Calculated properties

crystal & symmetry & case & theory & result \\
\hline
Nd$_{2}$NI$_{3}$ & C2/m, monoclinic & - & HSE06+D3 & cell volume per atom 30.7 Å^3/atom \\
HfZr$_{3}$O & Pm$\bar{3}$m, cubic & - & DFT-r2SCAN & enthalpy of formation -1.18 eV/atom \\
ScIn$_{3}$N$_{4}$ & Cm, monoclinic & - & the study of doping limits (r2SCAN, against HSE06's band edges) & E$_{CBM}$ − E$_{pin}$ for n-type doping -1.93 eV; VBM-referenced Fermi energy at the hole-doping limit 0.55 eV; larger of the n-type and p-type doping limits 0.55 eV \\
NiCu$_{3}$ & Pm$\bar{3}$m, cubic & - & DFT-r2SCAN & total magnetic moment per atom 0.00 μB per atom \\
IrVO5 & C2/c & - & DFT-r2SCAN & total magnetic moment per atom 0.00 μB per atom \\
La3Mg4Rh4 & Immm & - & DFT-r2SCAN & enthalpy of formation -0.56 eV/atom \\
Pd$_{4}$ZnSi & Pmc2$_{1}$, orthorhombic & (102) slab & RPBE & E$_{ads}$ of CO (RPBE) -1.19 eV; E$_{ads}$ of COOH (RPBE) -0.29 eV; RPBE adsorption energy difference (CO minus COOH) -0.90 eV \\
Ag$_{8}$Ga(BC$_{4}$N$_{4}$)$_{7}$(CN)$_{4}$ & R3, rhombohedral & treated as non-magnetic & DFT-r2SCAN & enthalpy of formation 0.32 eV/atom \\
ZrRu$_{3}$C & Pm$\bar{3}$m, cubic & (100) slab & DFT-r2SCAN & surface energy σ 2.58 J m-2 \\
Y$_{3}$Ni$_{2}$Ge$_{3}$ & Cmcm, orthorhombic & - & DFT-r2SCAN & cell volume per atom 19.0 Å^3/atom \\
Sr2ZnAl3 & Cm & - & DFT-r2SCAN & enthalpy of formation -0.29 eV/atom \\
Sc$_{5}$Ge$_{3}$N & P6$_{3}$/mcm, hexagonal & (10$\bar{1}$2) slab & DFT-r2SCAN & surface energy σ 1.45 J m-2 \\